{"compound": "Cl-covered m-HfO2(-111) (terminal: 2.3 nm⁻², bridging: 6.9 nm⁻²)", "system": "reaction Ru(tmm)(CO)3 → Ru(tmm)(CO)2* + CO (Ru(tmm)(CO)3 = tricarbonyl(trimethylenemethane)ruthenium), 1.31 nm² cell, gas at 10 Pa", "method": "transition-state theory on rev-vdW-DF2//r2SCAN+rVV10", "remark": "not checked against measurements; includes the strain of a crowded layer", "E_a,des of the gaseous product at 250 °C (Arrhenius) [eV]": 0.10, "log10[k_des(product) (s⁻¹)] at 250 °C": 12.9}
{"compound": "amorphous TiO2 with 4.1 OH·nm⁻² following the surface reaction O-H* + Ru(dmpd)2 → O-Ru(dmpd)* + Hdmpd", "system": "reaction Ru(dmpd)* + H2 → RuH* + Hdmpd, 1.46 nm² cell", "method": "r2SCAN+rVV10", "remark": "not checked against measurements; one patch of a glass that a learned potential made; the precursor's own reaction is doubtful", "E_a from the adsorbed state [eV]": 0.33, "ΔE_TS (vs. separated reactants) [eV]": -0.14, "reaction energy to the adsorbed products, relative to the separated reactants [eV]": -0.42, "overall energy change of reaction from isolated reactants to isolated products [eV]": 3.14, "byproduct desorption energy, E_des [eV]": 3.56}